| crystal | case | functional | remark | quadrupole coupling C_Q of ¹⁷O [MHz] | field-gradient asymmetry η |
|---|---|---|---|---|---|
| a-InGaZnO₄ | O atom (bonded to 1 In, 1 Ga and 2 Zn; 3.46 Å from the defect) at an O vacancy (charge 0; the missing O was bonded to 1 In, 1 Ga and 1 Zn; nearest metals In at 1.4 Å, Ga at 1.6 Å, Zn at 2.3 Å, Zn at 2.8 Å and Zn at 3.0 Å) | r2SCAN | such values missed their lab check; a learned potential made the glass | 2.18 | 0.78 |